Si on Hf's site near the interface of monoclinic HfO2(001) on amorphous SiO2, site 0.4 Å inside monoclinic HfO2, counted from interface 2, coordinated to 7 O by HISS (remark: one site in one model; includes a wider rearrangement of the stack; the same calculation in HSE06 missed its lab check) -> effective correlation energy U_eff at charge state 0 4.63 eV
substitutional C on the Si site near the interface of nitrided SiO2 on 4H-SiC(11-20), 0.9 Å into the 4H-SiC from interface 1, at a site bonded to 1 C + 2 N + 1 O by DFT-HSE06 (remark: one site in one model; this method missed its lab check) -> effective correlation energy U_eff at charge state +1 0.44 eV, effective correlation energy U_eff at charge state 0 3.40 eV, effective correlation energy U_eff at charge state -1 0.42 eV
interstitial H near the interface of SiO2 on GaN(1-100), 0.1 Å into the amorphous SiO2 from interface 1, bonded to 1 O at charge +1, bonded to 1 Si at charge -1 by TASK (remark: one site in one model; the H stays a proton, with its electrons on the stack's own atoms; its depth differs with its charge; the same calculation in HSE06 missed its lab check) -> effective correlation energy U_eff at charge state 0 -1.07 eV
O interstitial in 2:1:2 (In:Ga:Zn) amorphous In-Ga-Zn oxide, site stable as a peroxide at charge 0, O coordinated by Ga (2.12 Å) and In (2.23 Å), its partner O by Ga (1.94 Å) and Zn (1.97 Å) by DFT-r2SCAN (remark: a learned potential made the glass; not checked against measurements, and a related check on crystals missed; a single hole may be bound too weakly; one site in one model; includes a lasting rearrangement of the glass) -> effective electron–electron correlation energy U -0.25 eV
a Si vacancy near the interface of SiO2 on Si0.75Ge0.25(110) strained to Si, 0.8 Å into the Si0.75Ge0.25 from interface 2, at a site bonded to 1 O + 3 Si by DFT-HSE06 (remark: one site in one model; includes a wider rearrangement of the stack; its rebonding leaves an atom further out short of a bond; not converged with the cell's size; this method missed its lab check) -> effective correlation energy U_eff at charge state +1 -0.53 eV, effective correlation energy U_eff at charge state 0 1.85 eV
interstitial O in amorphous In-Zn oxide (In:Zn = 2:1), at a site where it rests at charge 0 as a peroxide ion, with O bonded to In at 2.16 Å, In at 2.36 Å, In at 2.43 Å, In at 2.57 Å, and O bonded to In at 2.20 Å, In at 2.31 Å by DFT-r2SCAN (remark: a learned potential made the glass; not checked against measurements, and a related check on crystals missed; a single hole may be bound too weakly; one site in one model; includes a lasting rearrangement of the glass; a lower form of another sort isn't counted) -> effective electron–electron correlation energy U -0.50 eV
P vacancy near the pseudomorphic In0.5Ga0.5P/GaAs(001) interface, 3.5 Å deep in In0.5Ga0.5P from interface 1, site coordinated by 2 Ga and 2 In by TASK (remark: one site in one model; includes a wider rearrangement of the stack; the same calculation in HSE06 missed its lab check) -> effective correlation energy U_eff at charge state -1 0.53 eV
near-interfacial H_i defect in an a-Y2O3/a-SiO2 stack, on the a-Y2O3 side, 3.7 Å from interface 1, bonds: 1 O at charge +1, 3 Y at charge -1 by DFT-r2SCAN (remark: one site in one model; includes a wider rearrangement of the stack; the H stays a proton, with its electrons on the stack's own atoms; its depth differs with its charge; the same calculation in HSE06 missed its lab check) -> effective correlation energy U_eff at charge state 0 -3.76 eV
silicon monovacancy near the interface of SiO2 with the (111) face of silicon, 4.0 Å deep on the Si side of interface 1, 4 Si bonds at the site by HISS (remark: one site in one model; a nearby site is lower; a lower state of another sort isn't counted; the same calculation in HSE06 missed its lab check) -> effective correlation energy U_eff at charge state +1 0.33 eV, effective correlation energy U_eff at charge state 0 0.92 eV, effective correlation energy U_eff at charge state -1 0.46 eV
H interstitial adjacent to the In-terminated InAs(001)/HfO2 interface, 1.3 Å into the InAs from interface 1, the upper cation-terminated (001) face of InAs against HfO2, bonded to 1 O at charge +1, bonded to 1 O at charge -1 by HISS (remark: one site in one model; the H stays a proton, with its electrons on the stack's own atoms; its depth differs with its charge; the same calculation in HSE06 missed its lab check) -> effective correlation energy U_eff at charge state 0 -3.05 eV
interstitial O in amorphous InGaZnO4 (cooling rate of 3 × 10¹² K/s), at a site where it rests at charge 0 as a peroxide ion, with O bonded to Ga at 2.01 Å, In at 2.19 Å, In at 2.30 Å, and O bonded to Zn at 1.96 Å, In at 2.42 Å by HISS (remark: a learned potential made the glass; not checked against measurements, and a related check on crystals missed; a single hole may be bound too weakly; one site in one model) -> effective electron–electron correlation energy U -0.55 eV
silicon monovacancy near the interface of Si3N4 with the (001) face of silicon, 3.8 Å deep on the Si side of interface 1, 4 Si bonds at the site by DFT-r2SCAN (remark: one site in one model; the defect moves or rebonds away from this site; includes a wider rearrangement of the stack; the carrier is trapped on other atoms nearby; its rebonding leaves an atom further out short of a bond; not converged with the cell's size; the same calculation in HSE06 missed its lab check) -> effective correlation energy U_eff at charge state 0 0.44 eV, effective correlation energy U_eff at charge state -1 0.37 eV
interstitial hydrogen near the interface between HfO2 and Ge(001), 7.0 Å from interface 1 into the Ge, upper Ge(001)–HfO2 interface, q = +1: bonded to 2 Ge, q = -1: bonded to 1 Ge by DFT-r2SCAN (remark: one site in one model; the same calculation in HSE06 missed its lab check) -> effective correlation energy U_eff at charge state 0 -0.20 eV
interstitial O2 in amorphous Ga-Zn-O (Ga:Zn = 1:2), void-adjacent site whose q = 0 configuration is triplet O2 bound end-on to Zn, O–Zn = 2.49 Å, distal O not metal-bound by DD-PBE0 (remark: a learned potential made the glass; not checked against measurements, and a related check on crystals missed; one site in one model) -> effective electron–electron correlation energy U 0.11 eV
near-interface Sb_Si in the SiO2/Si3N4 system, d = 1.3 Å from interface 2 into a-SiO2, first shell 1 N / 3 O by HISS (remark: one site in one model; the same calculation in HSE06 missed its lab check) -> effective correlation energy U_eff at charge state 0 0.77 eV
O vacancy near the amorphous SiO2/β-Ga2O3(-201) interface, 5.7 Å from interface 1 in a-SiO2, coordinated by 2 Si by HISS (remark: one site in one model; not converged with the cell's size; the same calculation in HSE06 missed its lab check) -> effective correlation energy U_eff at charge state +1 -1.96 eV